Simulation summary

[r²SCAN] ZrO2 (space group Pca21): elastic constant C44 = 86.3 GPa, elastic constant C55 = 84.3 GPa, elastic constant C66 = 122 GPa
[r2SCAN+rVV10 and r2SCAN] Ag2CdSnSeS3 (space group Cm, monoclinic): elastic constant C44 = 18.1 GPa, elastic constant C55 = 14.8 GPa, elastic constant C66 = 6.1 GPa, elastic constant C15 = 0.6 GPa, elastic constant C25 = 1.6 GPa, elastic constant C35 = 1.5 GPa
[r²SCAN] Pb3Zn3WO6(PO4)2 (space group P321, trigonal): elastic constant C11 = 122 GPa, elastic constant C12 = 57.9 GPa, elastic constant C13 = 67.0 GPa, elastic constant C33 = 143 GPa, elastic constant C44 = 29.6 GPa, elastic constant C14 = 0.0 GPa
[r2SCAN+rVV10 and r2SCAN] ordered MgSe0.75S0.25 (space group Pmn21, orthorhombic): elastic constant C11 = 78.9 GPa, elastic constant C12 = 44.9 GPa, elastic constant C13 = 38.2 GPa, elastic constant C22 = 78.7 GPa, elastic constant C23 = 38.2 GPa, elastic constant C33 = 79.5 GPa
[r²SCAN] Li6AsS5I (space group Cc): elastic constant C11 = 47.7 GPa, elastic constant C12 = 17.0 GPa, elastic constant C13 = 17.5 GPa, elastic constant C22 = 50.2 GPa, elastic constant C23 = 15.4 GPa, elastic constant C33 = 50.5 GPa
[r²SCAN] Rb2Bi2(SeO3)3F2 (space group Cm, monoclinic): elastic constant C11 = 56.8 GPa, elastic constant C12 = 21.2 GPa, elastic constant C13 = 26.6 GPa, elastic constant C22 = 84.3 GPa, elastic constant C23 = 32.8 GPa, elastic constant C33 = 69.7 GPa
[r2SCAN+rVV10 and r2SCAN] C12H22CaO14 (space group C2, monoclinic): elastic constant C46 = 0.0 GPa
[r2SCAN+U and HSE06] NiCr2TiO6 (space group R3, rhombohedral): elastic constant C15 = 4.5 GPa
[r²SCAN] ordered Mg0.5Zn0.5S (space group Pmn21, orthorhombic): elastic constant C11 = 106 GPa, elastic constant C12 = 53.2 GPa, elastic constant C13 = 43.6 GPa, elastic constant C22 = 107 GPa, elastic constant C23 = 46.8 GPa, elastic constant C33 = 113 GPa
[PBEsol+U] MgNb3O8 (space group Cm, monoclinic): elastic constant C11 = 211 GPa, elastic constant C12 = 113 GPa, elastic constant C13 = 93.1 GPa, elastic constant C22 = 316 GPa, elastic constant C23 = 77.3 GPa, elastic constant C33 = 290 GPa
[r²SCAN] BaMg2Al2N4 (space group Cm, monoclinic): elastic constant C46 = 2.0 GPa
[r²SCAN] ordered Mg0.75Zn0.25S (space group P-43m, cubic): elastic constant C11 = 81.9 GPa, elastic constant C12 = 55.3 GPa, elastic constant C44 = 34.5 GPa
[r2SCAN+rVV10 and r2SCAN] C5H11KO8S (space group P21, monoclinic): elastic constant C46 = 1.1 GPa
[r²SCAN] Ga2Se2S (space group Cc, monoclinic): elastic constant C11 = 54.3 GPa, elastic constant C12 = 19.5 GPa, elastic constant C13 = 12.3 GPa, elastic constant C22 = 64.2 GPa, elastic constant C23 = 17.0 GPa, elastic constant C33 = 95.5 GPa
[r2SCAN+rVV10 and r2SCAN] AgMg2AlTe4 (space group I-42m, tetragonal): elastic constant C11 = 55.9 GPa, elastic constant C12 = 37.4 GPa, elastic constant C13 = 37.7 GPa, elastic constant C33 = 54.2 GPa, elastic constant C44 = 19.8 GPa, elastic constant C66 = 20.7 GPa
[r2SCAN+rVV10 and r2SCAN] defect chalcopyrite ZnAl2Te4: elastic constant C11 = 55.8 GPa, elastic constant C12 = 26.2 GPa, elastic constant C13 = 28.8 GPa, elastic constant C33 = 57.0 GPa, elastic constant C44 = 31.2 GPa, elastic constant C66 = 30.3 GPa
[r²SCAN] Ag2BiAlS4 (space group Pmn21, orthorhombic): elastic constant C44 = 6.3 GPa, elastic constant C55 = 13.8 GPa, elastic constant C66 = 13.2 GPa
[r2SCAN+rVV10 and r2SCAN] CuGaTeSe (space group I212121): elastic constant C11 = 89.7 GPa, elastic constant C12 = 52.1 GPa, elastic constant C13 = 51.5 GPa, elastic constant C22 = 88.7 GPa, elastic constant C23 = 52.3 GPa, elastic constant C33 = 88.5 GPa
[r2SCAN+rVV10 and r2SCAN] MgGaAlTe4 (space group I-4): elastic constant C16 = 0.6 GPa
[r²SCAN] AgGaGeS4 (space group I-4, tetragonal): elastic constant C11 = 59.4 GPa, elastic constant C12 = 21.9 GPa, elastic constant C13 = 36.5 GPa, elastic constant C33 = 56.5 GPa, elastic constant C44 = 27.0 GPa, elastic constant C66 = 22.5 GPa
[r2SCAN and PBEsol+U] Cu4MnSi2S7 (space group C2, monoclinic): elastic constant C46 = -1.2 GPa
[r²SCAN] β-Ga2Se3 (space group Cc, monoclinic): elastic constant C44 = 21.5 GPa, elastic constant C55 = 21.1 GPa, elastic constant C66 = 25.2 GPa, elastic constant C15 = 7.6 GPa, elastic constant C25 = -8.4 GPa, elastic constant C35 = -3.2 GPa
[r²SCAN] NaVO2F2 (space group P21, monoclinic): elastic constant C11 = 86.1 GPa, elastic constant C12 = 43.5 GPa, elastic constant C13 = 14.8 GPa, elastic constant C22 = 120 GPa, elastic constant C23 = 29.1 GPa, elastic constant C33 = 82.2 GPa
[r²SCAN] PbTeO3 (space group P41): elastic constant C11 = 53.9 GPa, elastic constant C12 = 34.8 GPa, elastic constant C13 = 19.7 GPa, elastic constant C33 = 67.4 GPa, elastic constant C44 = 25.6 GPa, elastic constant C66 = 34.6 GPa
[r²SCAN] Cu2MgSiSe4 (space group I-42m): elastic constant C11 = 91.5 GPa, elastic constant C12 = 58.8 GPa, elastic constant C13 = 54.6 GPa, elastic constant C33 = 83.4 GPa, elastic constant C44 = 36.1 GPa, elastic constant C66 = 36.0 GPa
[PBEsol+U] SnTa3(PO4)6 (space group R3, rhombohedral): elastic constant C11 = 140 GPa, elastic constant C12 = 33.2 GPa, elastic constant C13 = 48.3 GPa, elastic constant C33 = 65.7 GPa, elastic constant C44 = 44.3 GPa, elastic constant C14 = -9.5 GPa
[r²SCAN] ordered Ba1.5Sr0.5Si (space group Pmc21, orthorhombic): elastic constant C44 = 13.7 GPa, elastic constant C55 = 18.3 GPa, elastic constant C66 = 7.9 GPa
[r²SCAN] Li2In2GeS6 (space group Cc): elastic constant C44 = 16.5 GPa, elastic constant C55 = 20.1 GPa, elastic constant C66 = 19.2 GPa, elastic constant C15 = -4.9 GPa, elastic constant C25 = -1.4 GPa, elastic constant C35 = -3.6 GPa
[r2SCAN+rVV10 and r2SCAN] Mg2HgSe3 (space group Cc, monoclinic): elastic constant C46 = -6.8 GPa
[r²SCAN] HfZrO4 (space group I41md): elastic constant C11 = 443 GPa, elastic constant C12 = 22.6 GPa, elastic constant C13 = 153 GPa, elastic constant C33 = 477 GPa, elastic constant C44 = 104 GPa, elastic constant C66 = 40.1 GPa
[r2SCAN+U and HSE06] CaLaFeCrO6 (space group Pc, monoclinic): elastic constant C46 = 0.8 GPa
[r²SCAN] Li2B10H10 (space group P6422, hexagonal): elastic constant C11 = 29.3 GPa, elastic constant C12 = 9.3 GPa, elastic constant C13 = 11.5 GPa, elastic constant C33 = 43.7 GPa, elastic constant C44 = 5.9 GPa